Computed values

amorphous WO3 with 4.1 OH per nm² (a model of tungsten's native oxide), carrying the product of O-H* + Ru(dmbd)(CO)3 → O-Ru(CO)3(dmbd·H)*, reaction Ru(CO)3(dmbd·H)* + H2 → Ru(CO)2(dmbd·H)(H2)* + CO, 10 Pa gas pressure, 1.46 nm² cell | transition-state theory on rev-vdW-DF2//r2SCAN+rVV10 (remark: not checked against measurements; one patch of a glass that a learned potential made; with estimated vibrations) | Arrhenius activation energy for desorption of the gaseous product at 250 °C 0.14 eV | base-10 logarithm of the product desorption rate constant in s⁻¹ at 250 °C 11.9
amorphous Si<sub>3</sub>N<sub>4</sub> with 4.3 NH<sub>2</sub> and 4.3 NH per 100 Å² of surface, HfCl4 adsorbed on a full inhibitor layer of phenol (bound by phenol → C6H5O* + H*; 1.7 per nm²), 10 Pa gas pressure, 1.16 nm² cell | transition-state theory on r2SCAN+rVV10 (remark: not checked against measurements; one patch of a glass that a learned potential made; the slab has a lower form; with estimated vibrations) | common logarithm of the fraction of sites occupied by the intact molecule at equilibrium at 250 °C, disregarding reactions 0.0
Cu (111), bare, reaction Hf(NMe2)4 → Hf(NMe2)3* + NMe2* (Hf(NMe2)4 = tetrakis(dimethylamido)hafnium) at a full inhibitor layer of octylphosphonic acid (bound by OctPO3H2 → PC8H18O3* + ½ H2; 5.4 per nm²), 10 Pa gas pressure, 1.48 nm² cell | transition-state theory on r2SCAN+rVV10 (remark: not checked against measurements; a surface atom is drawn up, over an unknown barrier; from a constrained structure, not a true saddle; its electronic state is in doubt; the inhibitors move aside, over an unknown barrier; with estimated vibrations) | activation energy for reaction out of the adsorbed state from the Arrhenius equation at 250 °C 4.77 eV | log10 A (s⁻¹), reaction from the adsorbed state, 250 °C 9.9 | decadic logarithm of the rate coefficient in s⁻¹ for reaction out of the adsorbed state at 250 °C -36.0 | lg of the reactive collision probability at the surface at 250 °C -50.9
amorphous TiO<sub>2</sub> with 4.1 OH/nm², reaction Ru(acac)2(CO)2 → Ru(acac)2(CO)* + CO (Ru(acac)2(CO)2 = bis(acetylacetonato)dicarbonylruthenium), A = 1.46 nm² per cell | HSE06-D3(BJ)//r2SCAN+rVV10 (remark: r2SCAN+rVV10 missed its lab check on barriers; one patch of a glass that a learned potential made) | apparent activation energy relative to the separated reactants -0.06 eV | highest barrier measured from an on-path minimum 1.64 eV
aminated m-HfO<sub>2</sub>(001) (3.8 μ-NH<sub>2</sub> and 3.8 μ-OH per nm²), reaction O-H* + HfCl4 → O-HfCl3* + HCl at a full inhibitor layer of aniline (bound by aniline + NH2* → C6H6N* + NH3; 3.8 per nm²), less one molecule per cell,, A = 1.06 nm² per cell | r2SCAN+rVV10 (remark: not checked against measurements; from a constrained structure, not a true saddle; the products lie above the transition state; the slab has a lower form) | apparent activation energy relative to the separated reactants -0.88 eV | transition-state energy difference between the inhibited and uninhibited surfaces (inhibited − uninhibited, each at its best site) 0.35 eV
amorphous MoO<sub>3</sub> surface bearing 4.1 OH groups per square nanometer, a model of the native oxide on Mo metal, reaction O-H* + MoCl5 → O-MoCl4* + HCl at a full inhibitor layer of (dimethylamino)trimethylsilane (bound by SiMe3(NMe2) + H* → SiC3H9* + C2H7N; 2.7 per nm²), less one molecule per cell,, 10 Pa gas pressure, 1.46 nm² cell | transition-state theory on HSE06-D3(BJ)//r2SCAN+rVV10 (remark: not checked against measurements; from a constrained structure, not a true saddle; one patch of a glass that a learned potential made; the products lie above the transition state; with estimated vibrations) | log10 of the net turnover frequency in s⁻¹ at 250 °C, neglecting competing reactions 1.8 | log10 of the net turnover frequency in s⁻¹ at 400 °C, neglecting competing reactions 1.3 | log10 of the net turnover frequency in s⁻¹ at 550 °C, neglecting competing reactions 1.1
Ru (0001), bare, reaction [C7H7N]H* + Ru(EtCp)2 → [C7H7N]Ru(EtCp)* + EtCpH (Ru(EtCp)2 = bis(ethylcyclopentadienyl)ruthenium) at a full inhibitor layer of p-toluidine (bound by toluidine → C7H8N* + ½ H2; 1.9 per nm²), 10 Pa gas pressure, 1.57 nm² cell | transition-state theory on optB88-vdW//r2SCAN+rVV10 (remark: not checked against measurements; with estimated vibrations) | log10 of the net turnover frequency in s⁻¹ at 150 °C, neglecting competing reactions -19.8 | log10 of the net turnover frequency in s⁻¹ at 250 °C, neglecting competing reactions -16.3 | log10 of the net turnover frequency in s⁻¹ at 350 °C, neglecting competing reactions -13.9
W (110), bare, reaction WF6 → WF5* + F* at a full inhibitor layer of bis(dimethylamino)dimethylsilane (bound by SiMe2(NMe2)2 → SiC4H12N* + C2H6N*; 1.3 per nm²), less one molecule per cell,, 10 Pa gas pressure, 1.48 nm² cell | transition-state theory on rev-vdW-DF2//r2SCAN+rVV10 (remark: not checked against measurements; other bonds change too; with estimated vibrations) | log10 of the net turnover frequency in s⁻¹ at 250 °C, neglecting competing reactions 4.1 | log10 of the net turnover frequency in s⁻¹ at 400 °C, neglecting competing reactions 4.1 | log10 of the net turnover frequency in s⁻¹ at 550 °C, neglecting competing reactions 4.0
Co native oxide surface model: wurtzite CoO(0001), 5.7 OH/nm², all bridging, inhibitor layer of trimethoxy(propyl)silane (bound by Si(nPr)(OMe)3 + H* → SiC5H13O2* + CH4O), in-plane cell area 1.40 nm², areal density of 0.7 molecules/nm² | r2SCAN+rVV10 | absolute energy of the slab's highest occupied level (vs. vacuum) -4.24 eV | slab CBM position on the absolute (vacuum) energy scale -3.29 eV
pristine TiN(100), reaction [C4H9S]* + ZnEt2 → Et* + [C4H9S]ZnEt (ZnEt2 = diethylzinc) at a full inhibitor layer of butanethiol (bound by BuSH → C4H9S* + ½ H2; 5.6 per nm²), 10 Pa gas pressure, 1.78 nm² cell | transition-state theory on optB88-vdW//r2SCAN+rVV10 (remark: not checked against measurements; from a constrained structure, not a true saddle; in the adsorbed product the ligand only bridges to the surface; the products lie above the transition state; the reference layer relaxed to a lower form; the top may be a constrained point on the way into the layer; with estimated vibrations) | log k<sub>b</sub> (base 10, backward reaction, s⁻¹) at 250 °C 11.1
Ta (110), bare, reaction Ru(EtCp)2 → C14H17Ru* + H* (by C-H scission; Ru(EtCp)2 = bis(ethylcyclopentadienyl)ruthenium), 10 Pa gas pressure, 1.23 nm² cell | transition-state theory on r2SCAN+rVV10 (remark: this method missed its lab check on sticking probabilities; the adsorbed molecule has a nearly broken bond; with estimated vibrations) | activation energy for reaction out of the adsorbed state from the Arrhenius equation at 250 °C 0.89 eV | log10 A (s⁻¹), reaction from the adsorbed state, 250 °C 14.1 | decadic logarithm of the rate coefficient in s⁻¹ for reaction out of the adsorbed state at 250 °C 5.6
amorphous SiO<sub>2</sub> with 4.1 OH/nm², reaction Mo(CO)6 → Mo(CO)5* + CO at a full inhibitor layer of octylphosphonic acid (bound by OctPO3H2 + OH* → PC8H18O3* + H2O; 4.1 per nm²), A = 1.45 nm² per cell | HSE06-D3(BJ)//r2SCAN+rVV10 (remark: not checked against measurements; from a constrained structure, not a true saddle; one patch of a glass that a learned potential made; the slab has a lower form) | apparent activation energy relative to the separated reactants 5.91 eV | barrier height measured from the adsorbed state 6.43 eV | transition-state energy difference between the inhibited and uninhibited surfaces (inhibited − uninhibited, each at its best site) 5.66 eV
Pt (111), bare, tetrakis(dimethylamido)hafnium adsorbed on a full inhibitor layer of acetic acid (bound by AcOH → C2H3O2* + ½ H2; 7.2 per nm²), A = 1.67 nm² per cell | optB88-vdW//r2SCAN+rVV10 (remark: not checked against measurements) | molecular ΔE<sub>ads</sub> (negative for binding) -0.73 eV
a-Ta<sub>2</sub>O<sub>5</sub> with chemisorbed Mo(NtBu)2(NMe2) (OH: 4.7 nm⁻², bound through O, formed from Mo(NtBu)2(NMe2)2 + O-H* with HNMe2 released), H2 adsorbed, 10 Pa gas pressure, 1.27 nm² cell | transition-state theory on HSE06-D3(BJ)//r2SCAN+rVV10 (remark: not checked against measurements; one patch of a glass that a learned potential made; the reference surface relaxed to a lower form; the slab has a lower form) | common logarithm of the fraction of sites occupied by the intact molecule at equilibrium at 250 °C, disregarding reactions -7.7
disordered RuO2 layer on Ru(0001), with 3.8 OH per nm² (a model of ruthenium's native oxide), HfCl4 adsorbed on a full inhibitor layer of butanethiol (bound by BuSH + OH* → C4H9S* + H2O; 3.8 per nm²), less one molecule per cell,, 1.57 nm² cell | transition-state theory on rev-vdW-DF2//r2SCAN+rVV10 (remark: not checked against measurements; its electronic state is in doubt; one patch of a glass that a learned potential made; the reference layer relaxed to a lower form; with estimated vibrations) | Arrhenius parameter E<sub>a</sub> of molecular desorption at 250 °C 1.32 eV | base-10 logarithm of the rate constant for desorption of the intact molecule in s⁻¹ at 150 °C 3.0 | base-10 logarithm of the rate constant for desorption of the intact molecule in s⁻¹ at 250 °C 6.0 | base-10 logarithm of the rate constant for desorption of the intact molecule in s⁻¹ at 350 °C 8.0
Rh (111), bare, reaction [C6H6N]* + Ru(tmm)(CO)3 → [C6H6N]Ru(tmm)(CO)2* + CO (Ru(tmm)(CO)3 = tricarbonyl(trimethylenemethane)ruthenium) at a full inhibitor layer of aniline (bound by aniline → C6H6N* + ½ H2; 3.0 per nm²), less one molecule per cell,, 10 Pa gas pressure, 0.99 nm² cell | transition-state theory on optB88-vdW//r2SCAN+rVV10 (remark: not checked against measurements; its electronic state is in doubt; r2SCAN+rVV10's magnetism here may be an artefact; with estimated vibrations) | Arrhenius activation energy for desorption of the gaseous product at 250 °C 1.76 eV | base-10 logarithm of the product desorption rate constant in s⁻¹ at 250 °C -1.2
hydroxylated hexagonal La<sub>2</sub>O<sub>3</sub>(0001) (10.0 OH/nm²), reaction Ru(tmm)(CO)3 → Ru(tmm)(CO)2* + CO (Ru(tmm)(CO)3 = tricarbonyl(trimethylenemethane)ruthenium) at a full inhibitor layer of butanethiol (bound by BuSH + OH* → C4H9S* + H2O; 5.8 per nm²), 10 Pa gas pressure, 1.20 nm² cell | transition-state theory on ωB97M-V//r2SCAN+rVV10 (remark: not checked against measurements; from a constrained structure, not a true saddle; the slab has a lower form; the surface has many forms, and lower ones may exist; with estimated vibrations) | decadic logarithm of the rate coefficient in s⁻¹ for reaction out of the adsorbed state at 250 °C -66.9
Si0.5Ge0.5(100), with OH on each dimer's Si and H on its Ge, on alternate sides of the row, reaction O-H* + MoO2Cl2 → O-MoOCl2(OH)*, 1.22 nm² cell, gas at 10 Pa | transition-state theory on optB88-vdW//r2SCAN+rVV10 (remark: r2SCAN+rVV10 missed its lab check on sticking probabilities; a lower, reacted state exists; one random arrangement of the alloy; the product can fall back, so it assumes a further step that takes 1 s; with estimated vibrations) | log10 of the net turnover frequency in s⁻¹ at 150 °C, neglecting competing reactions -1.4 | log10 of the net turnover frequency in s⁻¹ at 250 °C, neglecting competing reactions -3.8 | log10 of the net turnover frequency in s⁻¹ at 350 °C, neglecting competing reactions -5.5 | log10 of the net turnover frequency in s⁻¹ at 450 °C, neglecting competing reactions -6.7
O-precovered Mo(110) (θ = 0.5 ML, threefold hollows, 2×1 structure), reaction [C4H9S]* + Ru(EtCp)2 → EtCp* + [C4H9S]Ru(EtCp) (Ru(EtCp)2 = bis(ethylcyclopentadienyl)ruthenium) at a full inhibitor layer of butanethiol (bound by BuSH → C4H9S* + ½ H2; 5.0 per nm²), less one molecule per cell,, 10 Pa gas pressure, 1.82 nm² cell | transition-state theory on r2SCAN+rVV10 (remark: not checked against measurements; a higher saddle may lie on the way; from a constrained structure, not a true saddle; the reference layer relaxed to a lower form; with estimated vibrations) | log10 of the net turnover frequency in s⁻¹ at 150 °C, neglecting competing reactions -36.0 | log10 of the net turnover frequency in s⁻¹ at 250 °C, neglecting competing reactions -28.5 | log10 of the net turnover frequency in s⁻¹ at 350 °C, neglecting competing reactions -23.7
bare amorphous Al2O3, (1-ethyl-1,4-cyclohexadiene)(ethylbenzene)ruthenium adsorbed, 1.11 nm² cell, gas at 10 Pa | transition-state theory on HSE06-D3(BJ)//r2SCAN+rVV10 (remark: not checked against measurements; crowded by its periodic images; includes a rearrangement of the surface; one patch of a glass that a learned potential made) | common logarithm of the fraction of sites occupied by the intact molecule at equilibrium at 250 °C, disregarding reactions 0.0
bare Co(0001) vs. a-SiO<sub>2</sub> (4.1 OH/nm²), initial uptake of bis(cyclopentadienyl)ruthenium with no inhibitor, P<sub>prec</sub> = 10 Pa | transition-state theory on optB88-vdW//r2SCAN+rVV10 (no better than guessing on published processes) (remark: r2SCAN+rVV10 missed its lab check on sticking probabilities; first steps on ideal surfaces, not a film's selectivity; one patch of a glass that a learned potential made; the slab has a lower form; this approach missed its lab check on selectivity; uptake on Co(0001) may be too high) | log10[uptake rate on Co(0001) / uptake rate on SiO<sub>2</sub>] at 150 °C 14.4 | log10[uptake rate on Co(0001) / uptake rate on SiO<sub>2</sub>] at 250 °C 11.6 | log10[uptake rate on Co(0001) / uptake rate on SiO<sub>2</sub>] at 350 °C 9.5
H/Si(100)-(2×1) at one H per dimer atom, reaction Si-H* + Mo(NtBu)2(NMe2)2 → Si-Mo(NtBu)2(NMe2)* + HNMe2 (Mo(NtBu)2(NMe2)2 = bis(tert-butylimido)bis(dimethylamido)molybdenum), A = 2.36 nm² per cell | optB88-vdW//r2SCAN+rVV10 (remark: not checked against measurements) | ΔE<sub>r</sub> for non-interacting reactants going to non-interacting products -0.58 eV
bare cubic TaN(100), distorted, pentakis(dimethylamido)tantalum adsorbed on a full inhibitor layer of acetic acid (bound by AcOH → C2H3O2* + ½ H2; 5.2 per nm²), 1.54 nm² cell | rev-vdW-DF2//r2SCAN+rVV10 (remark: not checked against measurements; its electronic state is in doubt; the ideal slab's distortion is peculiar to this cell) | molecular ΔE<sub>ads</sub> (negative for binding) -0.47 eV